Calculated properties

- double perovskite LuBa2SbO6: HSE06 hybrid DFT volume 14.6 Å³/atom
- MAX-phase GaTa2C: r2SCAN+rVV10 volume 14.1 Å³/atom
- In5Mn2Hf4 [P2/m]: r2SCAN meta-GGA volume 20.6 Å³/atom
- Ho2PtGa8 [P4/mmm]: r2SCAN meta-GGA volume 18.4 Å³/atom
- Zr3InN2 [P63/mmc]: r2SCAN meta-GGA volume 15.6 Å³/atom
- ZrGa24Ge5O48 [P2/m]: r2SCANh volume 10.9 Å³/atom
- Hg8Bi [I4/mmm]: r2SCAN meta-GGA volume 26.6 Å³/atom
- Cr8Y7LuTe8O48 [P-1]: r2SCAN+U volume 12.2 Å³/atom